| Compound | Space group | Functional | Remark | Highest-frequency Γ mode without LO–TO splitting [cm^-1] |
|---|---|---|---|---|
| Sb3AsS6 | P21/m | rVV10 | without LO-TO splitting | 324 |